crystal  space group  system  theory  direction-averaged lattice thermal conductivity at 300 K from the phonon BTE with a machine-learning interatomic potential [W/(m K)]  highest principal lattice thermal conductivity at 300 K from the Peierls–Boltzmann equation with a machine-learned force field [W/(m K)]  Boltzmann-transport lattice thermal conductivity κl along the poorest-conducting direction at 300 K from a machine-learned force field [W/(m K)]  ratio of maximum to minimum directional lattice thermal conductivity at 300 K from the Boltzmann transport equation with a machine learning interatomic potential  average lattice thermal conductivity without isotope scattering at 300 K from the Boltzmann transport equation with a machine-learned interatomic potential [W/(m K)]  mean frequency-normalised phonon linewidth at 300 K from MLIP-based Boltzmann transport [%]
Ni₄AsPO₈F₂  P2₁/c, No. 14  temperature: 300  Boltzmann equation in PET-OMat, on a structure that the potential relaxed and DFT didn't  3.00  3.28  2.60  1.26  3.01  2.30